Calculated properties

With LAK on r2SCAN geometries, we obtain for an H atom (neighbours Ga at 1.63 Å (which has 4 O), In at 1.84 Å (4 O); nearest O at 2.34 and 2.35 Å) at an O vacancy with one H 3.1 Å away (charge 0; as H on metal; the missing O was bonded to 2 In and 2 Ga; the metals nearest to the vacant site are Zn at 2.2 Å, In at 2.2 Å, In at 2.3 Å, In at 2.5 Å and Ga at 3.6 Å) in amorphous 3:2:1 indium-gallium-zinc oxide (remark: a learned potential made the glass; it may ionize in a larger cell; this form is never the stable one in HSE06) a s contribution to the local spin moment in the PAW sphere of 0.007 electrons. With DFT (r2SCAN), we obtain for Pt2Si (I4/mmm) (in tension along [001], other stresses relaxed) (remark: past the first instability in r2SCAN) a ρv² of the slowest elastic wave at 17.5% elongation of 2.7 GPa, a ρv² of the slowest elastic wave at 20% elongation of -8.2 GPa and a ρv² of the slowest elastic wave at 32.5% elongation of -21.1 GPa. Calculations on WCl6 on Si-terminated tetragonal WSi2(112) with 4.8 preadsorbed I atoms per nm² (slab cell with a surface area of 1.24 nm²) with rev-vdW-DF2 (remark: the layer rearranges into a higher form than its reference, and a lower one may exist) yield a net QTAIM charge on the adsorbate of -0.39 e, a Δφ on adsorption of 0.48 eV and a largest harmonic frequency of the adsorbed species of 375 cm⁻¹. With r2SCAN+rVV10, we obtain for initially clean anatase TiO2(001) after adsorption of 1.6 HF/nm² (1.28 nm² slab cell) (remark: a rebuilt layer, which a real surface needn't reach; the starting surface has a lower form) a highest occupied state of the slab's upper half relative to the vacuum level of -7.86 eV and a lowest empty level of the top half of the slab, measured from vacuum of -5.29 eV. Calculations on (111) cleavage through a layer of substitutional P on Ir sites in Ir (Fm-3m, #225) (3.91 P atoms/nm² (1 per 4 primitive surface cells), charge-neutral supercell, cleaved between atomic layers 2.22 Å apart) with DFT (r2SCAN) (remark: this method missed its lab check) yield a segregation energy per P atom from the bulk to the relaxed fracture surface (negative for an embrittler) of -1.43 eV and a relative shift of the relaxed separation work from the pure-crystal value of -17.7 %. Calculations on a complex of an Al dopant on a Hf site and a W dopant on a Hf site in ordered Hf0.5Zr0.5O2 (Pc, #7) (ordered alloy, ground-state structure in each charge state) with hybrid DFT (HSE06) (remark: the supercell may bias an open shell's anisotropy; not checked against measurements) yield a change in defect formation energy at -1.5% volumetric strain under hydrostatic deformation, charge state -1, Fermi level at the VBM of -113 meV, a change in defect formation energy at +1.5% volumetric strain under hydrostatic deformation, charge state -1, Fermi level at the VBM of 98 meV, a change in defect formation energy at -2% biaxial strain in the (001) plane for charge state -1, with the Fermi level at the VBM of -270 meV, a change in defect formation energy at +2% biaxial strain in the (001) plane for charge state -1, with the Fermi level at the VBM of 78 meV, a change in defect formation energy at -1% strain under uniaxial stress along [100], charge state -1, Fermi level at the VBM of -30 meV and a change in defect formation energy at +1% strain under uniaxial stress along [100], charge state -1, Fermi level at the VBM of 9 meV. With harmonic transition-state theory on optB88-vdW//rev-vdW-DF2, we obtain for SiCl3N(CH3)2* → N(CH3)2* + SiCl3* on the Si-terminated HfSi(210) surface (b < c < a) (remark: the same calculation in rev-vdW-DF2 missed its lab check on barriers; only an estimate, as no saddle converged; further bonds break past the saddle) a log10(k_1/s⁻¹), forward step, T = 200 °C of 12.2, a log10(k_1/s⁻¹), forward step, T = 300 °C of 12.2, a log10(k_1/s⁻¹), forward step, T = 400 °C of 12.3, a log10 of the reverse rate coefficient in s⁻¹ per surface site at 300 °C, for unit coverages of the reacting species of -1.0 and a log10 of the reactive sticking coefficient at 300 °C of 0.0. With LAK on r2SCAN geometries, we obtain for an In atom (bonded to 5 O and 1 H; to 5 O without the defect; 1.89 Å from the defect) at an O vacancy with one H 3.2 Å away (charge -1; as H on metal; the missing O was bonded to 4 In; the metals nearest to the vacant site are In at 1.8 Å, In at 1.8 Å, In at 2.4 Å, In at 3.8 Å and In at 3.8 Å) in amorphous In-Ga oxide (In:Ga = 3:1) (remark: such values missed their lab check, which had only other elements; a learned potential made the glass; metals trap two of the electrons, and in HSE06 such forms are almost never as stable as charge +1) a nuclear quadrupole interaction constant C_Q(¹¹⁵In) of -192 MHz. Calculations on H elimination from the cod ligand, Cu(hfac)(cod)* → Cu(cyclo[CH2CH2CHCHCH2CHCHCH])(hfac)* + H*, on Al-terminated θ-CuAl2(001) at a CH3CH(CH2)CH3 precoverage of 1.6 nm⁻² (1.83 nm² cell, cod: 1,5-cyclooctadiene, hfac: hexafluoroacetylacetonate) with rev-vdW-DF2 (remark: this method missed its lab check on clean surfaces' barriers; the surface itself rearranges; an adsorbed state may be short-lived; it may split as it lands; the layer has a lower arrangement that the search missed) yield an E_a from the adsorbed reactant of 1.46 eV. With hybrid DFT (HSE06), we obtain for W on Al's site in alpha-Al2O3 (R-3c) (net spin 2 μB at charge +1 and 3 μB at charge 0) (remark: a lower state was found) a (+1/0) donor level above the valence band of 4.29 eV and a (+1/0) donor level below the conduction band of 3.82 eV. With r2SCAN+rVV10, we obtain for a gain peak (mostly the antisymmetric deformation of CH3 bonded to Mo) in the infrared difference spectrum (after less before, reacting groups only, field normal to the surface, 20 cm-1 line width) of the step O-MoCl4* + AlMe3 → O-MoMeCl3* + AlMe2Cl (earlier: MoCl5 binds at O-H and loses Cl as HCl) on α-cristobalite SiO2(101) surface with 4.9 single silanol groups per nm² (1.6 nm² per periodic cell) (remark: such values missed their lab check in r2SCAN+rVV10; the product may have lower forms) a harmonic vibrational frequency of 1412 cm⁻¹. With hybrid DFT (HSE06), we obtain for a complex of a N dopant on an O site and a Na dopant on a Mg site in MgO (charge +3, spin 1/2, about C1 symmetry, nucleus: Mg with 5 O at 1.87 to 2.47 Å and 1 N at 1.96 Å, 1.96 Å from the atom with the most spin) a C_Q(²⁵Mg) of 13.7 MHz, a η_EFG of 0.08, a net spin within the atom's Voronoi cell of 0.022 electrons, an atomic s spin population ρ_s (PAW sphere) of 0.003 electrons, an atomic p spin population ρ_p (PAW sphere) of 0.005 electrons and a d-projected spin magnetization within the atom's PAW sphere of 0.006 electrons.